Calculated properties

Q: What does GGA-PBE give for a freestanding sheet of SnHfSe4 (uniaxial strain of -2% parallel to the shortest primitive vector)?
A: The resulting in-plane strain in the transverse direction is 0.440 %.

Q: What does GFN1-xTB (tight binding) give for NbMoReWS8 (space group Pmm2) (+2% biaxial strain in the (010) plane, other dimensions held) (remark: doubtful: it relaxed to a cell whose proportions differ from the given one's by over 8%)?
A: The density of states within about 0.4 eV of the Fermi energy is 0.480 states/eV per atom and the mean in-plane normal stress in the tension-positive convention is 2.494 GPa.